Simulation summary

Task: estimate the r2SCAN with HSE06 band edges result for a Ho-for-Pd substitution in trigonal BaPdTeO6 (space group P312, No. 149) (at the chemical potentials of the host's decomposition phases) (remark: further charges may be stable).
Answer: defect formation energy at the valence band maximum (q = 0) 2.22 eV and defect formation energy at the valence band maximum (q = -1) 3.24 eV

Q: What does r2SCAN with HSE06 band edges give for an O monovacancy in hexagonal barium aluminate (BaAl2O4) (space group P6322, No. 182) (Wyckoff 2c, x = 1/3, y = 2/3, z = 0.25, under growth conditions that most favour this defect) (remark: further charges may be stable; The perfect crystal gains by a distortion that a defect or a carrier set off in another calculation, so it is probably unstable at 0 K, and these numbers are for the undistorted form)?
A: The defect formation energy at the valence band maximum (q = +2) is -5.11 eV, the defect formation energy at the valence band maximum (q = +1) is -2.39 eV and the defect formation energy at the valence band maximum (q = 0) is 0.86 eV.

Q: What does r2SCAN with HSE06 band edges give for a Li-for-Sr substitution in tetragonal strontium gallium tantalate (Sr2GaTaO6) (space group I4/m, No. 87) (under the most favorable growth conditions for the defect)?
A: The defect formation energy at the valence band maximum (q = +1) is 2.11 eV, the defect formation energy at the valence band maximum (q = 0) is 2.64 eV and the defect formation energy at the valence band maximum (q = -1) is 3.38 eV.

Q: What does r2SCAN with HSE06 band edges give for Cl on O's site in SrGa2O4 (space group P21/c) (site 4e at 0.15 0.24 0.08, in the growth that favours it most)?
A: The defect formation energy at the valence band maximum (q = +1) is -1.68 eV and the defect formation energy at the valence band maximum (q = -1) is 6.64 eV.

Q: What does r2SCAN+rVV10 with HSE06 band edges give for Al on Mg's site in MgSnAsP (space group I212121) (in the growth that favours it most)?
A: The defect formation energy at the valence band maximum (q = +1) is -0.53 eV, the defect formation energy at the valence band maximum (q = 0) is 1.17 eV and the defect formation energy at the valence band maximum (q = -1) is 3.25 eV.

Q: What does r2SCAN with HSE06 band edges give for a Zn-on-La antisite in double perovskite lanthanum zinc titanate (under the most favorable growth conditions for the defect)?
A: The defect formation energy at the valence band maximum (q = +1) is 2.13 eV and the defect formation energy at the valence band maximum (q = -1) is 3.24 eV.

Q: What does r2SCAN+rVV10 with HSE06 band edges give for a H interstitial defect in monoclinic Ge3SeS2 (space group P21/m, No. 11) (under the most favorable growth conditions for the defect)?
A: The defect formation energy at the valence band maximum (q = +1) is 1.06 eV and the defect formation energy at the valence band maximum (q = -1) is 1.86 eV.

Q: What does r2SCAN with HSE06 band edges give for an In-on-Cu antisite in orthorhombic copper indium hafnium sulfide (CuInHfS4) (space group Imma, No. 74) (under the most favorable growth conditions for the defect) (remark: further charges may be stable)?
A: The defect formation energy at the valence band maximum (q = +2) is -1.73 eV, the defect formation energy at the valence band maximum (q = +1) is -0.47 eV and the defect formation energy at the valence band maximum (q = 0) is 0.82 eV.

Task: estimate the r2SCAN with HSE06 band edges result for a Zr-for-La substitution in triclinic La3Mo4O16F (space group P-1, No. 2) (2i, frac. coords. 0.22 0.72 0.38, growth conditions minimizing the defect's E_form) (remark: further charges may be stable).
Answer: defect formation energy at the valence band maximum (q = +1) -2.20 eV, defect formation energy at the valence band maximum (q = 0) 1.59 eV and defect formation energy at the valence band maximum (q = -1) 7.56 eV

Task: estimate the r2SCAN with HSE06 band edges result for a Si-for-Sb substitution in trigonal Mg4Sb2O9 (space group P-3c1, No. 165) (under the most favorable growth conditions for the defect) (remark: further charges may be stable).
Answer: defect formation energy at the valence band maximum (q = 0) 2.86 eV and defect formation energy at the valence band maximum (q = -1) 5.05 eV

Q: What does r2SCAN with HSE06 band edges give for a Li-on-Tl antisite in monoclinic LiTlNd2Mo4O16 (space group C2/c, No. 15) (under the most favorable growth conditions for the defect) (remark: further charges may be stable)?
A: The defect formation energy at the valence band maximum (q = 0) is 0.57 eV.

Q: What does r2SCAN with HSE06 band edges give for a Se-for-S substitution in orthorhombic bismuth copper sulfide (Bi4Cu4S9) (space group Pnma, No. 62) (Wyckoff 4c, x = 0.03, y = 0.25, z = 0.88, in the chemical potential limit that most favors the defect)?
A: The defect formation energy at the valence band maximum (q = 0) is 0.07 eV.

Q: What does r2SCAN+rVV10 with HSE06 band edges give for F on S's site in HgCd2Se2S (space group Cmc21) (in the growth that favours it most) (remark: further charges may be stable)?
A: The defect formation energy at the valence band maximum (q = +1) is -0.05 eV and the defect formation energy at the valence band maximum (q = -1) is 2.26 eV.

Task: estimate the r2SCAN with HSE06 band edges result for As on Se's site in CuGa3As2Se2 (space group P-4m2) (in the growth that favours it most) (remark: further charges may be stable).
Answer: defect formation energy at the valence band maximum (q = -1) 1.02 eV

Task: estimate the r2SCAN+rVV10 with HSE06 band edges result for interstitial Rb in monoclinic Rb2(OH)Br (space group P21/m, No. 11) (under the most favorable growth conditions for the defect).
Answer: defect formation energy at the valence band maximum (q = +1) -2.48 eV and defect formation energy at the valence band maximum (q = 0) 2.39 eV

Q: What does r2SCAN+rVV10 with HSE06 band edges give for P vacancy in CdSnAsP (space group I212121) (in the growth that favours it most)?
A: The defect formation energy at the valence band maximum (q = 0) is 1.52 eV and the defect formation energy at the valence band maximum (q = -1) is 1.88 eV.

Task: estimate the r2SCAN+rVV10 with HSE06 band edges result for a Zn-on-In antisite in rhombohedral zinc indium selenide (Zn3In2Se6) (space group R3, No. 146) (3a position (0, 0, 0.5), optimal growth conditions for forming this defect).
Answer: defect formation energy at the valence band maximum (q = 0) 1.16 eV and defect formation energy at the valence band maximum (q = -1) 1.22 eV

Q: What does r2SCAN with HSE06 band edges give for an Al-for-Zr substitution in monoclinic zirconia (under the most favorable growth conditions for the defect)?
A: The defect formation energy at the valence band maximum (q = +1) is 1.58 eV, the defect formation energy at the valence band maximum (q = 0) is 2.90 eV and the defect formation energy at the valence band maximum (q = -1) is 3.86 eV.

Task: estimate the r2SCAN with HSE06 band edges result for a P-for-Si substitution in monoclinic calcium magnesium metasilicate (CaMgSi2O6) (space group C2/c, No. 15) (under the most favorable growth conditions for the defect).
Answer: defect formation energy at the valence band maximum (q = +1) -2.97 eV, defect formation energy at the valence band maximum (q = 0) 2.25 eV and defect formation energy at the valence band maximum (q = -1) 5.71 eV

Q: What does r2SCAN with HSE06 band edges give for a F-for-O substitution in moganite (silica) (space group C2/c, No. 15) (Wyckoff site 8f, x = 0.11, y = 0.16, z = 0.93, optimal growth conditions for forming this defect) (remark: further charges may be stable)?
A: The defect formation energy at the valence band maximum (q = +1) is -2.85 eV, the defect formation energy at the valence band maximum (q = 0) is 2.44 eV and the defect formation energy at the valence band maximum (q = -1) is 7.62 eV.

Task: estimate the r2SCAN with HSE06 band edges result for a Ge monovacancy in orthorhombic copper cadmium germanium selenide (Cu2CdGeSe4) (space group Pmn21, No. 31) (under the most favorable growth conditions for the defect) (remark: further charges may be stable).
Answer: defect formation energy at the valence band maximum (q = +2) 2.57 eV, defect formation energy at the valence band maximum (q = 0) 3.27 eV, defect formation energy at the valence band maximum (q = -1) 3.63 eV, defect formation energy at the valence band maximum (q = -2) 4.10 eV and defect formation energy at the valence band maximum (q = -3) 5.31 eV

Q: What does r2SCAN with HSE06 band edges give for Ba on K's site in K2Ca6Si4O15 (space group P2/c) (in the growth that favours it most)?
A: The defect formation energy at the valence band maximum (q = +1) is -3.64 eV.

Q: What does r2SCAN with HSE06 band edges give for a S-for-O substitution in orthorhombic Ag2(NO3)Br (space group Pnma, No. 62) (8d site (0.07, 0.04, 0.62), in equilibrium with the host's decomposition products) (remark: further charges may be stable; By its imaginary polar vibration the perfect crystal would distort at 0 K, and these numbers are for the undistorted form)?
A: The defect formation energy at the valence band maximum (q = 0) is 7.19 eV.

Task: estimate the r2SCAN with HSE06 band edges result for a Cl-for-O substitution in rock salt magnesium oxide (under the most favorable growth conditions for the defect) (remark: further charges may be stable).
Answer: defect formation energy at the valence band maximum (q = +1) -1.49 eV and defect formation energy at the valence band maximum (q = 0) 5.00 eV